Formula & Symmetry & System & Theory & Remark & Result \\
\hline
tetragonal TiGaAl intermetallic & I4$_1$/amd & neutral Ti-on-Al antisite, 24-atom simulation cell, with respect to the elemental phases & HSE06 & doubtful: it includes the strain energy of another functional's geometry & formation energy E$_f$ 0.65 eV \\
Bi3Te2S & P-3m1 & V substituting for Bi (next to 3 S), 1 in 18 & HSE06 & - & calculated HOMO-LUMO gap 0.125 eV; net spin magnetisation per cell 2 μB; largest on-site spin moment 1.931 μB \\
hexagonal BaAgBi intermetallic & P$\bar{6}$m2 & (11$\bar{2}$0) surface plane, slab thickness = 9.7 Å & PBEsol & - & work function 3.18 eV \\
tetragonal ordered In$_{0.4}$Al$_{0.6}$P$_{0.2}$As$_{0.8}$ & I$\bar{4}$m2 & neutral In-on-Al antisite (next to 4 As), 30-atom simulation cell, with respect to the elemental phases & PBEsol & - & formation energy E$_f$ 0.55 eV \\
CaCl2 & - & (101) film, about 14 Å thick, with F for the outermost Cl & HSE06 & - & EA 0.86 eV \\
ZrTiSn & P31m & neutral Ti-on-Zr antisite, 27-atom cell, from the pure elements & AM05 & doubtful: it includes the strain energy of another functional's geometry & formation energy E$_f$ 0.77 eV \\
tetragonal Cu$_2$HgSiS$_4$ & I$\bar{4}$2m & - & vdW-DF2 & - & calculated energy gap 0.00 eV \\
tetragonal Tl$_2$SeBr$_6$ & I4/m & - & PBEsol & - & calculated maximum gap around the Fermi energy 1.627 eV; calculated HOMO-LUMO gap 1.627 eV \\
cubic TiRuIrAl intermetallic & F$\bar{4}$3m & (110) surface plane, slab thickness = 8.5 Å & HSE06 & - & work function 4.49 eV \\
PuOsB4 & Cmmm & neutral Pu vacancy, 24-atom cell, from the pure elements & PBEsol & not the ground state & formation energy E$_f$ 4.85 eV \\
WMo$_2$S$_6$ (tungsten molybdenum sulfide) & - & 2D sheet & TPSS & - & calculated maximum gap around the Fermi energy 1.557 eV; calculated HOMO-LUMO gap 1.557 eV \\
Cu2Al3 & P-3m1 & - & BLYP & - & density of states N(E) averaged over approximately E$_F$ ± 0.4 eV 0.271 states/eV per atom \\
tetragonal LuPb$_2$ intermetallic & I4/mmm & (101) surface plane, slab thickness = 10.9 Å & r²SCAN+rVV10+SOC & - & specific surface energy 0.80 J m-2 \\
tetragonal HfPtPdCu intermetallic & I$\bar{4}$m2 & neutral Cu-on-Pt antisite, 32-atom simulation cell, with respect to the elemental phases & r²SCAN+SOC & doubtful: it includes the strain energy of another functional's geometry & formation energy E$_f$ 1.67 eV \\
orthorhombic YRhGe (yttrium rhodium germanide) & Pnma & (110) surface plane, slab thickness = 7.2 Å & r2SCAN & - & average nearest-neighbor distance 2.557 Å; geometric slab thickness excluding atomic radii 6.294 Å; minimum distance between any two atoms 2.342 Å \\
orthorhombic K$_2$SiP$_2$ & Ibam & In-for-Si substitution, 1 in every 6 substituted & HSE06 & doubtful: it includes the strain energy of another functional's geometry & substitution energy E$_{sub}$ 1.56 eV \\